Q: What does PBEsol+D3(BJ) give for SrCuBi (P4/nmm)?
A: The atomic volume is 24.9 Å3/atom.

Q: What does r2SCAN give for Cu₄InGaAl₂S₈ (Amm2, #38) ([100] axis strained by +2%, remaining dimensions unchanged)?
A: The mean NN distance is 2.303 Å, the minimum distance from In to its nearest neighbors is 2.477 Å and the longest In–neighbour distance in the first coordination sphere is 2.482 Å.